LAK on r²SCAN geometries predicts that an In atom (with a share of the trapped electrons; neighbours O at 2.12, 2.23, 2.25 and 2.28 Å; H at 2.03 Å; nearest metal Ga at 2.76 Å; 1.98 Å from the defect) at an O vacancy with one H 2.8 Å away (charge -1; as H on metal; the missing O was bonded to 3 In and 1 Ga; the metals nearest to the vacant site are Ga at 1.4 Å, In at 2.0 Å, In at 2.5 Å, In at 3.6 Å and Ga at 3.9 Å) in a-In–Ga–Zn–O with cation ratio In:Ga:Zn = 3:1:1 (remark: such values missed their lab check, which had only other elements; a learned potential made the glass; metals trap two of the electrons, and in HSE06 such forms are almost never as stable as charge +1) has a quadrupole coupling C_Q of ¹¹⁵In of 219 MHz and a field-gradient asymmetry η of 0.53.
r²SCAN ΔSCF on HSE06 geometries gives an O atom (bonded to 2 Si at 1.65 to 1.68 Å and 1 La at 2.48 Å; bonded to the added La; 0.6 Å into the amorphous SiO2 from the interface) at an O vacancy with 2 La in place of Hf and Zr beside it (charge 0; 0.8 Å into the orthorhombic Hf0.5Zr0.5O2 from the interface) in a stack of o-Hf0.5Zr0.5O2(100) on a-SiO2 (remark: atoms' shifts narrowly missed their lab check; one small model of the interface; the alloy is an ordered stand-in; includes a wider rearrangement of the stack; atoms move off their sites) a core-level O 1s binding-energy shift (relative to the same atom without the defect) of -0.06 eV.
r²SCAN + transition-state theory gives H interstitial in amorphous InGaZnO4 (cooling rate 270 K/ps) (sample average) (remark: a learned potential made the glass; the activation energy is too high, to judge by measurements) a log10 of the defect's diffusivity in cm²/s (at 100 °C, Fermi level at the conduction band minimum, with trapping at charge -1) of -18.3.
DD-PBE0 on HSE06 geometries gives the Hg_Ge defect in alpha-germanium (at the measured lattice, charge 0, spin 1, about C3v symmetry, nucleus: Ge with 3 Ge at 2.42 to 2.44 Å and 1 Hg at 2.57 Å, 2.57 Å from the atom with the most spin, mean of 3 alike) (remark: the ground state is unsure; probably depends on the cell's size; sensitive to the k-mesh) a net spin on the atom (in its Voronoi cell) of 0.146 electrons.
collision-limit rate theory on PW6B95-D3(BJ)//ωB97X-D3(BJ) predicts that the gas-phase protolysis ZnCl2 + (CH3)3CNH2 → Zn((CH3)3CNH)Cl + HCl (remark: the same calculation in ωB97M-V missed its lab check on rates; no saddle was found, and the real rate may be far lower) has a log10 of an upper bound on the rate constant in cm³ molecule⁻¹ s⁻¹ (100 °C, high-pressure limit) of -23.6, a log10 of an upper bound on the rate constant in cm³ molecule⁻¹ s⁻¹ (200 °C, high-pressure limit) of -20.6, a log10 of an upper bound on the rate constant in cm³ molecule⁻¹ s⁻¹ (300 °C, high-pressure limit) of -18.6 and a log10 of an upper bound on the rate constant in cm³ molecule⁻¹ s⁻¹ (400 °C, high-pressure limit) of -17.2.
r²SCAN on PBEsol geometries gives Cr randomly substituted for W in wolfram in Im-3m, cubic (concentration of 6.0 per 100 host sites) a density of states at the Fermi level of 0.42 states/(eV atom).
ωB97M-V//ωB97X-D3(BJ) predicts that the formation of RuH(SiH3)(tmm)(CO)2 from Ru(tmm)(CO)2 and SiH4 via gas-phase oxidative addition (tmm: trimethylenemethane) (remark: this method missed its lab check on transition metals' reaction enthalpies; a species has a lower, rearranged form; the bond is only partly broken in the product) has a reaction enthalpy at 298 K of -112.2 kJ/mol, a Gibbs energy of reaction at 100 °C and 1 bar of -57.4 kJ/mol, a Gibbs energy of reaction at 200 °C and 1 bar of -42.4 kJ/mol, a Gibbs energy of reaction at 300 °C and 1 bar of -27.7 kJ/mol and a Gibbs energy of reaction at 400 °C and 1 bar of -13.0 kJ/mol.
r²SCAN-D4/SMD//B3LYP-D4 with 12 explicit outer waters predicts that the loss of H⁺ from the neutral complex [Hf(C2H3O2)2(OH)2(H2O)2] to give [Hf(C2H3O2)2(OH)3(H2O)]⁻ in water (ligand, in any protonation state: acetate) (remark: the same calculation in ωB97M-V/SMD missed its lab check; the method's mean absolute error on like measurements is 2.6 log units) has a pKa at 25 °C of 4.6.